Simulation summary

When YPb3 (331) (Pm-3m) is calculated with r2SCAN, the surface formation energy is 0.48 J/m². When Tm5S7 (C2/m) is calculated with r²SCAN+rVV10, the shear modulus of elasticity is 42 GPa and the E is 103 GPa. We ran r2SCAN on the (201) surface of Ti4CO2 (Cmmm) and found that its workfunction is 3.02 eV. We ran G0W0 with spin-orbit coupling on LiNbO2 (R3m) and found that its calculated Eg is 2.41 eV. We ran r²SCAN+U on Cr2Ti3GeO11 (P-1) and found that its calculated Eg is 2.07 eV. We ran strained cells' levels (r²SCAN, without spin-orbit coupling) on LuAuSi (F-43m) (temperature: 300, bands: hse06, carriers: holes, doping: 19) and found that its hole deformation potential is 2.6 eV. When ZrCu6Ga6 (Immm) is calculated with r2SCAN, the bulk modulus B0 is 131 GPa. We ran r2SCAN on tetragonal LaNbO4 and found that its static k value is 16.7. Experiment gives LaNbO4 (C2/c) a static permittivity of 19.3 (microwave dielectric ceramic).